First-principles data

| Compound | Space group | Case | Method | Remark | Result |
|---|---|---|---|---|---|
| tetragonal Cu5PdBaP2 | P4/mmm, No. 123 | - | DFT-PBEsol | - | density of states N(E) averaged over approximately E_F ± 0.4 eV 0.369 states/eV per atom |
| tetragonal Al2Ga2La | I4/mmm, No. 139 | - | SCAN | - | density of states N(E) averaged over approximately E_F ± 0.4 eV 0.416 states/eV per atom |
| tetragonal Sn3Mg | I4/mmm, No. 139 | - | r2SCAN+SOC | - | density of states N(E) averaged over approximately E_F ± 0.4 eV 0.476 states/eV per atom |
| tetragonal Nb3Si2 | P4/mbm, No. 127 | Re on the Si site, substituted fraction x = 1/12 | DFT-r2SCAN | - | density of states N(E) averaged over approximately E_F ± 0.4 eV 0.501 states/eV per atom |
| orthorhombic Fe2MnGe3 | Cmmm, No. 65 | In on the Ge site (site 2 of 2), substituted fraction x = 1/18 | BEEF-vdW | - | density of states N(E) averaged over approximately E_F ± 0.4 eV 0.652 states/eV per atom; degree of spin polarisation around E_F -33.09 %; net μ_spin per cell 30.33 Bohr magnetons; maximum local spin moment 2.211 Bohr magnetons |
| rhombohedral In4Pt3 | R-3m, No. 166 | Cd on the In site (7-fold site), substituted fraction x = 1/16 | OFR2 | - | density of states N(E) averaged over approximately E_F ± 0.4 eV 0.408 states/eV per atom |
| tetragonal AlZnY2 | P4/mmm, No. 123 | - | DFT-PBEsol | - | density of states N(E) averaged over approximately E_F ± 0.4 eV 0.658 states/eV per atom |
| tetragonal AgHfGe2 | P4/nmm, No. 129 | Si on the Ge site (next to 4 Ge and 4 Hf), substituted fraction x = 1/16 | AM05 | - | density of states N(E) averaged over approximately E_F ± 0.4 eV 0.404 states/eV per atom |
| tetragonal NiPt5P | P4/mmm, No. 123 | As on the P site, substituted fraction x = 1/4 | DFT-PBEsol | doubtful | density of states N(E) averaged over approximately E_F ± 0.4 eV 1.129 states/eV per atom; degree of spin polarisation around E_F -23.92 %; net μ_spin per cell 3.635 Bohr magnetons; maximum local spin moment 0.566 Bohr magnetons |
| monoclinic In9Mg2Sr3 | C2/m, No. 12 | neutral missing Mg atom, calculated in a cell of 28 atoms | DFT-HSE06 | - | density of states N(E) averaged over approximately E_F ± 0.4 eV 0.326 states/eV per atom |
| tetragonal Mo5Si3 | I4/mcm | V substituting for Mo (6-fold site), 10% V | HSE12 | - | density of states N(E) averaged over approximately E_F ± 0.4 eV 0.374 states/eV per atom |
| tetragonal Al3Co2Ru | P4/mmm, No. 123 | neutral missing Ru atom, calculated in a cell of 24 atoms | MGGAC | - | density of states N(E) averaged over approximately E_F ± 0.4 eV 0.329 states/eV per atom |
| Ta2AlC MAX phase | P63/mmc | Si substituting for Al, 1 in 8 | DFT-HSE06 | - | density of states N(E) averaged over approximately E_F ± 0.4 eV 0.277 states/eV per atom |
| tetragonal In2Ni6N | P4/mmm, No. 123 | neutral missing In atom, calculated in a cell of 36 atoms | DFT-r2SCAN | - | density of states N(E) averaged over approximately E_F ± 0.4 eV 0.780 states/eV per atom |
| orthorhombic Mo2S2TeSe | Imm2, No. 44 | - | DFT-PBEsol | - | density of states N(E) averaged over approximately E_F ± 0.4 eV 0.588 states/eV per atom |
| L12-ordered Pt3Cr | - | Hf on the Pt site, substituted fraction x = 1/24 | DFT-r2SCAN | - | density of states N(E) averaged over approximately E_F ± 0.4 eV 0.973 states/eV per atom; degree of spin polarisation around E_F 52.72 %; maximum local spin moment 3.280 Bohr magnetons |
| hexagonal ordered Hf2Se0.5S0.5 | P-6m2, No. 187 | neutral missing S atom, calculated in a cell of 24 atoms | MVS | - | density of states N(E) averaged over approximately E_F ± 0.4 eV 0.464 states/eV per atom |
| Ti6Al2P | P-62m | neutral Al-on-Ti antisite (14-fold site), 54-atom cell | DFT-r2SCAN | - | density of states N(E) averaged over approximately E_F ± 0.4 eV 0.808 states/eV per atom |
| trigonal Co8WTa3 | P3m1, No. 156 | neutral missing Ta atom (next to 12 Co, 3 Ta and 1 W), calculated in a cell of 36 atoms | DFT-r2SCAN | - | density of states N(E) averaged over approximately E_F ± 0.4 eV 1.063 states/eV per atom; degree of spin polarisation around E_F -26.04 %; net μ_spin per cell 37.04 Bohr magnetons; maximum local spin moment 1.687 Bohr magnetons |
| tetragonal ZnPt3Ca2Si4 | P-4m2, No. 115 | neutral Si self-interstitial, calculated in a cell of 40 atoms | DFT-PBEsol | - | density of states N(E) averaged over approximately E_F ± 0.4 eV 0.365 states/eV per atom |
| PtAs | P-3m1 | neutral As vacancy, 36-atom cell | N12 | - | density of states N(E) averaged over approximately E_F ± 0.4 eV 0.430 states/eV per atom |
| tetragonal ordered In2.5Ga0.5S4 | I-4, No. 82 | neutral missing In atom (6-fold site), calculated in a cell of 28 atoms | DFT-HSE06 | - | density of states N(E) averaged over approximately E_F ± 0.4 eV 0.086 states/eV per atom |
| L12 Ni3Ge | Pm-3m | Be substituting for Ni, 1 in 24 | MS1 | - | density of states N(E) averaged over approximately E_F ± 0.4 eV 0.533 states/eV per atom |
| monoclinic Ni6Fe5Si | C2/m, No. 12 | neutral missing Ni atom (next to 6 Fe, 4 Ni and 2 Si), calculated in a cell of 24 atoms | DFT-PBEsol | - | density of states N(E) averaged over approximately E_F ± 0.4 eV 0.874 states/eV per atom; degree of spin polarisation around E_F -33.72 %; net μ_spin per cell 30.07 Bohr magnetons; maximum local spin moment 2.545 Bohr magnetons |